First-principles data

Al₇InN₈ (Cm, #8), B substituting for In (B_In), ordered alloy
functional: hybrid DFT (HSE06)
shortest B–N bond length, q = +1: 1.53 Å
B displacement from the ideal lattice site, charge state +1: 0.51 Å

the gas-phase ligand exchange Ti(CH3)3F + Al(CH3)3 → Ti(CH3)4 + Al(CH3)2F
functional: collision-limit rate theory on ωB97M-V//ωB97X-D3(BJ)
remark: not checked against measurements; no saddle was found, and the real rate may be far lower
log10 P_rxn per collision (upper limit, 100 °C, high-P limit): -4.3
log10 P_rxn per collision (upper limit, 200 °C, high-P limit): -3.4
log10 P_rxn per collision (upper limit, 300 °C, high-P limit): -2.8
log10 P_rxn per collision (upper limit, 400 °C, high-P limit): -2.3